{"compound": "Ti3IrN", "space_group": "Cmcm", "system": "(011) surface", "method": "DFT-PBEsol", "surface energy [J/m2]": 2.3}
{"compound": "Co2B", "space_group": "I4/mcm", "method": "DFT-r2SCAN", "growth of the moments for 1% more volume [%]": 0.72}
{"compound": "CsBa2Ga2F11", "space_group": "No. 139", "method": "DFT-r2SCAN", "density [g/cm³]": 4.59, "cohesive energy [eV/atom]": 4.71}
{"compound": "MgGa(310) surface", "space_group": "No. 88", "method": "DFT-r2SCAN", "surface energy [J/m2]": 0.7}
{"compound": "Zr2NiAs2", "space_group": "No. 194", "method": "DFT-r2SCAN", "shear modulus [GPa]": 73, "Young's modulus [GPa]": 189}
{"compound": "CsGa2", "space_group": "No. 11", "method": "r²SCAN+rVV10", "formation energy [eV/atom]": -0.1}
{"compound": "Sr2AlO3F", "space_group": "No. 129", "system": "gap: HSE06, wavelength: 589, thickness: 500", "method": "r²SCAN with independent particles and HSE06's gap", "spread of the onset of absorption between polarisations [eV]": 0.67, "absorption coefficient at 589 nm [per μm]": 0.00, "limiting solar efficiency of a film 500 nm thick [%]": 0.0, "electronic permittivity by independent particles": 3.00, "Abbe number": 59.9}
{"compound": "BaSi7P10", "space_group": "P1", "method": "DFT-r2SCAN", "volume [Å³/atom]": 21}